{"compound": "CaHPO4", "space_group": "P1", "measured": "CaHPO4 (P-1): density 2.9 g/cm³", "method": "r²SCAN", "energy above hull [meV/atom]": 0.0, "cohesive energy [eV/atom]": 5.33, "density [g/cm³]": 2.92}
{"compound": "Na2 O2 Pt1", "space_group": "Immm, No. 71", "method": "r²SCAN", "energy above hull [meV/atom]": 0.0, "cohesive energy [eV/atom]": 3.95, "density [g/cm³]": 6.71, "formation energy with spin-orbit coupling [eV/atom]": -1.247}